Simulation summary

## Cs2CdCl2F2 (I4/mmm)
r2SCAN+rVV10 results
me* (∥ ab): 0.60 mₑ
electron effective mass along [001]: 0.36 mₑ

## C12H8Cl2N2 (P2_1/c)
r2SCAN+rVV10 results
electron effective mass along the b axis: 3.0 mₑ